DFT results

[r²SCAN] IrAl2 (space group Immm): average volume per atom = 14 A^3/atom
[r²SCAN] Mo3Ru5 (space group P-6m2): ρ(300 K) = 23 μΩ-cm
[r²SCAN] LaTaN2O (space group Pmc2_1): effective mass of electrons = 0.56 m₀
[PBEsol] Sc2Ni2GeSi (space group P-6m2): single-crystal elastic constant C44 = 78.64 GPa, polycrystalline Poisson's ratio ν (Hill average) = 0.258, longitudinal sound velocity vl (polycrystalline) = 6.366 km/s, transverse acoustic velocity vT in polycrystalline form = 3.634 km/s, θD^el = 489.5 K